Compound & Space group & System & Method & Remark & Result \\
\hline
RuCp2 adsorbed on hydroxylated monoclinic ZrO2(-111), with 4.5 bridging OH per nm² & - & not dissociated, surface concentration 0.75E14 cm-2 & RPBE-D3//r2SCAN+rVV10 & not checked against measurements & adsorption energy, negative when adsorption is favourable -0.87 eV \\
gas-phase ligand exchange Al(CH3)2Cl + Al(CH3)2Cl → Al(CH3)Cl2 + Al(CH3)3 & - & - & PBE0-D3(BJ)//ωB97X-D3(BJ) & not checked against measurements & H(products) − H(reactants) at 298 K 17.9 kJ/mol \\
zinc-blende SiGe & F-43m & interstitial vanadium (V, which isn't a vacancy), an ordered alloy, net spin 2 μB at charge +1 and 1 μB at charge 0, in a metastable form at charge +1 & HSE06 & a lower electronic state was found; the spin is unsure & mass-weighted atomic displacement between the relaxed +1 and 0 charge states 1.71 amu^½ Å; maximum atomic displacement between charge states +1 and 0 0.09 Å \\
gaseous MoH(OC6H5)Cp2 & - & - & ωB97X-D3(BJ) & - & electric dipole magnitude 4.62 D \\
reaction Ru(acac)2(CO)2* → Ru(acac)2(CO)* + CO* on Ru(0001) precovered with 5.0 H per nm² & - & 1.59 nm² cell, acac: acetylacetonate & harmonic transition-state theory on rev-vdW-DF2 & this method missed its lab check on clean surfaces' barriers; the search may have missed a lower arrangement of the layer; any barrier to entering the layer is left out; may be too fast, as any rise to the separated fragments isn't counted & log10 of the reactive sticking coefficient at 300 °C, neglecting site blocking by the layer 0.0 \\
reaction NbCp(CO)* → Nb(Cp)* + CO* on Si-terminated NbSi2(10-12) & - & - & harmonic transition-state theory on rev-vdW-DF2 & this method missed its lab check on barriers; the surface itself rearranges; no saddle, as the path falls straight to the products & log₁₀ of the forward rate constant kf (s⁻¹) at 200 °C 10.2; log₁₀ of the forward rate constant kf (s⁻¹) at 300 °C 10.8; log₁₀ of the forward rate constant kf (s⁻¹) at 400 °C 11.3 \\
α-quartz SiO2 & P3221 & Ga on Si's site next to interstitial H, charge +1, spin 1/2, about C1 symmetry, nucleus: Si with 4 O at 1.58 to 1.70 Å, 1.7 Å from the atom with the most spin & PBEsol on HSE06 geometries & HSE06, which gave the structure, may spread the hole too far; the isotropic part lacks core polarization & isotropic ²⁹Si hyperfine parameter A_iso 21.5 MHz; ²⁹Si anisotropic HFCC A_aniso (A∥ = A_iso + 2A_aniso) 0.20 MHz \\
amorphous InGaZnO4 of low density (4.75 g/cm³) & - & O atom (of a hydroxyl; neighbours Zn at 2.05 Å (which has 4 O), In at 2.10 Å (5 O), Zn at 2.10 Å (4 O); H at 1.042 Å; 1.04 Å from the defect) at interstitial H (charge +1; as a hydroxyl; nearest metals Zn at 2.5 Å, In at 2.6 Å, Ga at 2.6 Å, Zn at 2.6 Å and Zn at 2.8 Å), 1 eV broadening, energy scale calibrated to ZnO's measured peak & r2SCAN with half a core hole & such values missed their lab check; a learned potential made the glass; includes a lasting rearrangement of the glass & O K-edge onset energy (σ = 0.25 Mb) 532.88 eV; center of mass of the O K-edge XAS spectrum between 528 and 548 eV 540.25 eV; energy of the 1st of 3 peaks in the oxygen K-edge X-ray absorption spectrum 535.0 eV; O K-edge photoabsorption peak location (no. 2 of 3) 537.3 eV; O K-edge absorption peak energy (3rd of 3 peaks) 541.2 eV \\
4H-SiC & P63mc & B on C's site next to a vacancy of Si, 4H polytype, charge -3, on the Si site with 4 C at 1.88 to 1.89 Å and the C site with 4 Si at 1.88 to 1.90 Å, atom: C with 3 Si at 1.78 to 1.80 Å, 2.0 Å from the defect & PBEsol ΔSCF on r2SCAN geometries & such values missed their lab check & C 1s XPS chemical shift vs. the equivalent site in the defect-free crystal -2.73 eV; ΔEB(C 1s) relative to the perfect-crystal C site average -2.75 eV \\
electron-induced heterolysis Al(SiH3)Cl → AlCl⁺ + SiH3⁻ in the gas phase & - & - & B2GP-PLYP-D3(BJ)//ωB97X-D3(BJ) & not checked against measurements & thermochemical threshold Eth(0 K) 8.92 eV \\
amorphous In-Ga-Zn oxide (In:Ga:Zn = 1:3:6) & - & O atom (bonded to 2 In and 2 Zn; 2.65 Å from the defect) at interstitial H (charge -1; as H on metal; nearest metals Zn at 1.6 Å, Zn at 1.6 Å, In at 2.7 Å, Zn at 3.1 Å and Zn at 3.2 Å) & LAK on r2SCAN geometries & such values missed their lab check; a learned potential made the glass; usually not the lowest form at this charge; includes a lasting rearrangement of the glass & ¹⁷O C_Q -2.47 MHz \\
perovskite SrTiO3 with 4 Ca for Sr in 8 formula units & - & one quasi-random cell, (110) film at 0% biaxial strain, space group Pm & GGA-PBEsol & not checked against measurements; the perovskite cell's tilts and polarity may come from its cation order; for one orientation of the dopants & energy of the strained cell relative to the stress-free cell 2.6 meV per formula unit \\
[Ag(OH)2]- (solvent: water) & - & linear, S = 0 & B3LYP-D4/C-PCM with no outer waters & - & highest harmonic vibrational frequency 3796 cm^-1 \\
self-diffusion in bulk Mo & - & - & r2SCAN+rVV10 & the same calculation in r2SCAN missed its lab check & Qd, including any defect formation 4.57 eV \\
ε-Ti2N & P42/mnm & r2SCAN structure & GGA-PBEsol & - & average carrier speed at the Fermi level 3.86 ×10⁵ m/s \\
aqueous cleavage of the Si-P bond of SiH2(OH)-PH2 (a cluster model of phosphorus-doped silicon) by water & - & +3 explicit H2O, pure H2O, associative & ωB97M-V/SMD//B3LYP-D4 & this method missed its lab check & electronic complexation energy (reactant complex minus separated reactants) -24.8 kJ/mol; electronic energy of TS1 (Si–O bond formation and 3 H transfers) relative to the separated reactants 47.8 kJ/mol; electronic energy of the intermediate (IM, adduct) relative to the separated-reactant asymptote 31.4 kJ/mol; second-transition-state electronic energy ΔE measured from the isolated reactants (Si–P bond scission accompanied by 3 H transfers) 66.1 kJ/mol; electronic energy of the product complex relative to the isolated reactants -97.3 kJ/mol \\
EtCp(ads) → cyclo[C(CHCH3)CHCHCHCH](ads) + H(ads) on Rh(111) & - & - & harmonic transition-state theory on RPBE//rev-vdW-DF2 & - & log₁₀ of the forward rate constant kf (s⁻¹) at 200 °C 8.9; log₁₀ of the forward rate constant kf (s⁻¹) at 300 °C 9.7; log₁₀ of the forward rate constant kf (s⁻¹) at 400 °C 10.2; log10(k_rev/s⁻¹) at 300 °C, per site at unit coverages 6.7 \\
diamond cubic silicon & Fd-3m & (Sn_Si–N_Si) defect complex, charge 0, spin 1/2, about C3v symmetry, nucleus: Si with 4 Si at 2.35 to 2.37 Å, 7.63 Å from the atom with the most spin, mean of 3 alike & PBEsol on HSE06 geometries & - & Voronoi atomic spin population ρ 0.007 electrons \\
amorphous In2O3 (a-In2O3) & - & O atom (bonded to 3 In; 3.05 Å from the defect) at an O vacancy (charge 0; the missing O was bonded to 3 In; nearest metals In at 1.7 Å, In at 2.0 Å, In at 2.6 Å, In at 3.8 Å and In at 3.8 Å) & LAK on r2SCAN geometries & such values missed their lab check; a learned potential made the glass; it may ionize in a larger cell & ¹⁷O C_Q 5.42 MHz \\
gas-phase reaction CH3CHNH → CH3CN + H2 & - & - & PBE0-D3(BJ) & - & absolute value of the TS imaginary frequency 2271 cm^-1; stretched C-H bond length in the TS geometry (bond breaking) 1.53 Å; stretched N-H bond length in the TS geometry (bond breaking) 1.382 Å; H···H distance in the TS, forming bond 1.108 Å \\
hexagonal palladium silicide & P-62m & Si_Pd, Pd sublattice, 3f sites & PBEsol + defect scattering theory & not checked against measurements; the crystal distorts easily, so it may depend on the cell; may depend on the cell's size; may not be converged with the cell's size & orientationally averaged specific residual resistivity (dilute limit) 28.7 μΩ cm per at.% \\
individual Sn atom on a free-standing graphene membrane with one C vacancy, its 3 undercoordinated neighbours replaced by N & - & activated state for permeation through the membrane & r2SCAN+rVV10 & - & energy required to deform the sheet 5.67 eV \\
amorphous indium gallium zinc oxide with an atomic ratio of In:Ga:Zn = 5:1:3 & - & In atom (bonded to 6 O at 2.08 to 2.39 Å), defect-free, melt-quenched sample 2 & LAK on r2SCAN geometries & such values missed their lab check, which had only other elements; a learned potential made the glass & quadrupole coupling constant C_Q of ¹¹⁵In -102 MHz \\
bulk ZnO (P63mc) in which niobium occupies 2.78% of the zinc positions (impurity density 1.2×10²¹ cm⁻³) & - & periodic array of neutral dopants, at the undoped r2SCAN lattice, site symmetry m, no spin-orbit coupling & TASK on r2SCAN geometries & not checked against measurements; another form is close in energy, and other methods may prefer it & projection of the CBM state onto Nb 1.0 %; minority-spin CBM minus majority-spin CBM 0.069 eV \\